| compound | system | theory | remark | result |
|---|---|---|---|---|
| wet-etch step in which HF in water breaks the Si-N bond of the SiBN cluster model Si(NH$_{2}$)$_{3}$-NHBH$_{2}$ | associative pathway, 3 additional explicit waters, etchant concentration 1 mol/L | DLPNO-CCSD(T)/CBS//B3LYP-D4 plus ωB97M-V/SMD solvation | this method missed its lab check; probably overstates the barrier, as another protonated group would leave first; ωB97M-V's Si-N barriers are far below those from measured etch rates | Gibbs energy barrier at 25 °C (largest rise from the reactants or any minimum reached first) 99.3 kJ/mol |
| Mo(110) (clean) | band of the in-plane vibration of H bonded to three Mo (the lower in wavenumber of 2 such; one mode per cell) at the reacting site before the step F* + H* → HF (earlier: HF dissociates at a bond to H), 1.1 nm² surface cell | rev-vdW-DF2 | not checked against measurements | infrared intensity (per cell, field normal to the surface) 0.1 km/mol |